Calculated properties

bare monoclinic HfO2(-111), surface Hf atom (bonded to 6 O, and to Br of the adsorbate; 1.3 Å below the adsorbate-free surface's top heavy atom; one of 4 alike) beside reacted SiBr4 (split into Br3Si (on Hf and O) and Br (on Hf)), coverage 0.76 per nm² / r2SCAN+rVV10 (remark: other products may be lower) / shortest Hf-O bond distance: 2.08 angstrom / maximum Hf–O bond length: 2.22 angstrom / surface–adsorbate Hf–Br bond length: 2.69 angstrom